## NiAgCu2(010) slab (P21/m), d_slab = 5.3 Å
r2SCAN+rVV10 results
remark: doubtful
density of states within about 0.2 eV of the Fermi level: 0.519 states/eV per atom

## ZrTe2 (P-3m1), sheet, 3 layers
PW91 results
density of states within about 0.2 eV of the Fermi level: 0.319 states/eV per atom

## IrMn (P4/mmm), (110) surface, 3.7 Å film
PBE results
density of states within about 0.2 eV of the Fermi level: 1.443 states/eV per atom
spin polarisation near the Fermi level: 26.16 %

## MnRhP4 (P2/m)
PBE+rVV10L results
density of states within about 0.2 eV of the Fermi level: 0.292 states/eV per atom
spin polarisation near the Fermi level: -34.91 %
largest spin moment on one atom: 0.172 μB

## SnCdTe2 (R-3m)
LDA results
density of states within about 0.2 eV of the Fermi level: 0.289 states/eV per atom
mean Fermi velocity: 7.014 10⁵ m/s

## AuCuSb2(10-10) slab (P-3m1), d_slab = 7.4 Å
LDA results
remark: doubtful
density of states within about 0.2 eV of the Fermi level: 0.293 states/eV per atom

## AgFeAs(001) slab (P4/nmm), d_slab = 18.3 Å
r2SCAN results
remark: doubtful
density of states within about 0.2 eV of the Fermi level: 0.428 states/eV per atom

## Ta2WSi6 (C222)
PBE results
density of states within about 0.2 eV of the Fermi level: 0.283 states/eV per atom

## CeCo2Si2 (I4/mmm), (100) surface, 3.9 Å film
PBE results
remark: doubtful
density of states within about 0.2 eV of the Fermi level: 0.533 states/eV per atom

## WMo (Cmmm)
LDA results
density of states within about 0.2 eV of the Fermi level: 0.575 states/eV per atom

## CeTiS2(11-20) slab (R-3m), d_slab = 7.5 Å
PBEsol results
density of states within about 0.2 eV of the Fermi level: 2.151 states/eV per atom

## cuprostibite (Cu2Sb)
PBE results
density of states within about 0.2 eV of the Fermi level: 0.316 states/eV per atom

## SnCuO2 (P4mm)
rVV10 results
remark: doubtful
density of states within about 0.2 eV of the Fermi level: 0.358 states/eV per atom

## nisbite (NiSb2), (010) surface plane, d_slab = 15.9 Å
PBEsol results
density of states within about 0.2 eV of the Fermi level: 0.504 states/eV per atom

## CrFe2(001) slab (Fmmm), d_slab = 17.8 Å
PBEsol results
remark: not the ground state
density of states within about 0.2 eV of the Fermi level: 1.088 states/eV per atom
spin polarisation near the Fermi level: 15.66 %
largest spin moment on one atom: 1.986 μB

## AuMg, film, in (110) orientation,, ca. 9 Å thick
PBE+D3(BJ) results
density of states within about 0.2 eV of the Fermi level: 0.326 states/eV per atom

## pyrite-type SiP2(001) slab, d_slab = 8.5 Å
optB88-vdW results
density of states within about 0.2 eV of the Fermi level: 0.073 states/eV per atom

## LuTaS2Se2 (Pm)
PBE+D3(BJ) results
density of states within about 0.2 eV of the Fermi level: 0.135 states/eV per atom

## Cu3Sn(0001) slab (P63/mmc), d_slab = 6.4 Å
MS2 results
remark: doubtful
density of states within about 0.2 eV of the Fermi level: 0.399 states/eV per atom

## Zr (Fm-3m), (001) surface, 8.9 Å film
MS2 results
density of states within about 0.2 eV of the Fermi level: 1.946 states/eV per atom

## NbMo2CN2(11-20) slab (P3m1), d_slab = 7.3 Å
PBE results
density of states within about 0.2 eV of the Fermi level: 0.474 states/eV per atom

## AsP, (11-20) film, about 9 Å thick, with Si for the outermost As
revPBE results
density of states within about 0.2 eV of the Fermi level: 0.523 states/eV per atom

## ZrPtGe2 (Pmn21), (010) surface, 18.6 Å film
PBE results
density of states within about 0.2 eV of the Fermi level: 0.434 states/eV per atom

## ThSi2-type BaGe2
PBEsol results
density of states within about 0.2 eV of the Fermi level: 0.372 states/eV per atom

## MoCrAl(110) slab (I4mm), d_slab = 6.6 Å
r2SCAN results
remark: doubtful
density of states within about 0.2 eV of the Fermi level: 0.744 states/eV per atom

## Zr3CN2 (Immm), (001) surface, 14.6 Å film
PBE results
density of states within about 0.2 eV of the Fermi level: 0.329 states/eV per atom

## TiVO4(100) slab (I-4m2), d_slab = 7.5 Å
PBE results
density of states within about 0.2 eV of the Fermi level: 0.354 states/eV per atom
spin polarisation near the Fermi level: 69.05 %
largest spin moment on one atom: 0.999 μB

## TaGe2(0001) slab (P6222), d_slab = 4.5 Å
r2SCAN+rVV10 results
density of states within about 0.2 eV of the Fermi level: 0.524 states/eV per atom

## ordered W0.5Mo0.5Ge0.5Si1.5(010) slab (Amm2), d_slab = 9.1 Å
r2SCAN results
density of states within about 0.2 eV of the Fermi level: 0.413 states/eV per atom

## ordered W0.5Mo0.5Te2 (Pmn21), atomically thin sheet, thickness 1 layer
PBE+D3(BJ) results
density of states within about 0.2 eV of the Fermi level: 0.198 states/eV per atom

## TaNbSi (P3m1)
PBE results
density of states within about 0.2 eV of the Fermi level: 0.494 states/eV per atom
mean Fermi velocity: 5.042 10⁵ m/s
shear modulus (Hill average): 37.59 GPa
Young's modulus (Hill average): 104.6 GPa
elastic constant C11: 204.3 GPa
elastic constant C12: 115.7 GPa

## RuIr (P-3m1)
PBE results
density of states within about 0.2 eV of the Fermi level: 0.854 states/eV per atom